First-principles data

* In₆CPN (space group #2): HSE density of states N(E) averaged over approximately E_F ± 0.4 eV 0.196 states/eV per atom
* CsPd2F5 (space group C2/c), neutral F vacancy (site 2 of 2), 32-atom cell: rev-vdW-DF2 density of states N(E) averaged over approximately E_F ± 0.4 eV 0.397 states/eV per atom
* CoIrSi4 (space group P4/mmm), Au substituting for Ir, 1 in 4: LAK density of states N(E) averaged over approximately E_F ± 0.4 eV 0.258 states/eV per atom
* HfZrAl4 (space group F-43m), W substituting for Zr, 1 in 4: LAK density of states N(E) averaged over approximately E_F ± 0.4 eV 0.382 states/eV per atom
* Al2B4SbAs5 (space group Cm): BEEF-vdW density of states N(E) averaged over approximately E_F ± 0.4 eV 0.161 states/eV per atom
* MgSc₂TaN₄ (space group #10), neutral missing Sc atom (v_Sc) (site 2 of 2), 32-atom cell: r²SCAN-L density of states N(E) averaged over approximately E_F ± 0.4 eV 0.056 states/eV per atom
* Sc4Ru7Ge6 (space group Im-3m): r²SCAN+rVV10 density of states N(E) averaged over approximately E_F ± 0.4 eV 0.697 states/eV per atom
* CaCrMnP₂ (space group #119), substitutional Na impurity at the Ca site (Na_Ca), 1 in 5: AM05 density of states N(E) averaged over approximately E_F ± 0.4 eV 0.719 states/eV per atom, spin polarization near E_F -0.84 %, M_tot per cell 14.24 Bohr magnetons, largest on-site spin moment 1.582 Bohr magnetons
* VPdTe₄, nanosheet: HSE density of states N(E) averaged over approximately E_F ± 0.4 eV 0.279 states/eV per atom, spin polarization near E_F -6.11 %, largest on-site spin moment 1.529 Bohr magnetons
* LaTi2Ir2 (space group I4/mmm), neutral La vacancy, 25-atom cell: GGA-PBEsol density of states N(E) averaged over approximately E_F ± 0.4 eV 0.872 states/eV per atom
* AgF₃ (space group #204), neutral O interstitial defect (Oᵢ), 32-atom cell: HSE density of states N(E) averaged over approximately E_F ± 0.4 eV 0.181 states/eV per atom
* TaSn₂ (space group #153), substitutional Pb impurity at the Sn site (Pb_Sn), 1 in 18: LDA density of states N(E) averaged over approximately E_F ± 0.4 eV 0.438 states/eV per atom